Simulation summary

Task: estimate the GGA-PBEsol result for GeSi5 [No. 44] (+1% [001] uniaxial strain).
Answer: a-axis lattice constant 3.865 Å, lattice constant b 11.59 Å, lattice constant c 5.530 Å, mass per unit volume 2.857 g/cm^3, mean nearest-neighbour (NN) spacing 2.364 Å and shortest bond length from Ge to its first coordination sphere 2.400 Å

Experimentally, unstrained HfTiO4 (Pbcn) has a density of 7.21 g/cm³.
Q: What does r²SCAN give for HfTiO4 [No. 47] (-1.5% [010] uniaxial strain)?
A: The a-axis lattice constant is 3.115 Å, the lattice constant b is 6.550 Å, the lattice constant c is 6.677 Å, the mass per unit volume is 7.078 g/cm^3, the mean nearest-neighbour (NN) spacing is 1.993 Å and the shortest bond length from O to its first coordination sphere is 1.936 Å.